r2SCAN on r2SCAN+rVV10 geometries predicts that a surface Ta atom (bonded to 5 N, and to Si of the adsorbate; 0.6 Å below the adsorbate-free surface's top heavy atom) beside reacted SiH2Cl2 (split into ClH2Si (on Ta) and Cl (on Ta)) on distorted, bare (100) slab of cubic TaN (coverage 0.65 per nm²) (remark: the thin slab distorts; the surface is metastable, as it has a lower form; other products may be lower) has an initial-state Bader charge of Ta (no core hole) of 1.73 e and a final-state Bader charge of Ta, including the core-hole charge of 1.18 e.